Simulation summary

With DFT-PBE, we obtain for Rh2O3(II)-type In₂O₃ a calculated band gap of 0.74 eV. As measured, In2O3 (Ia-3) has an optical gap of 3.75 eV (direct, undoped).

Calculations on Ca1 Ni10 Zr1 in P6/mmm with DFT-PBEsol yield a calculated band gap of 0.00 eV.

Calculations on O6 Pb2 Ti1 Zr1 in Imm2 with GW (G0W0 from PBE) yield a calculated band gap of 3.82 eV.

With PBEsol0, we obtain for O6 Sc1 Y3 in R3 (keeping the ScIn₃O₆ lattice) a calculated band gap of 7.15 eV.

Calculations on C1 Ge2 O6 in C222 with DFT-PBE yield a calculated band gap of 3.03 eV.

Calculations on GeSi2O6 in C222 with PBE+U yield a calculated band gap of 4.46 eV.

With PBE+D3(BJ), we obtain for Ag1 Hg1 Na1 Te2 in P4̄m2 a calculated band gap of 0.00 eV.

With GW (G0W0 from PBEsol), we obtain for Ge1 O4 Zr1 in Cmmm a calculated band gap of 3.09 eV.